DFT results

Compound, Symmetry, Theory, Remark, PtSn2–IrSn2 mixing energy (Fm-3m endmembers as reference) [meV atom⁻¹]
IrPtSn4, P4/mmm, TM, doubtful, -30.19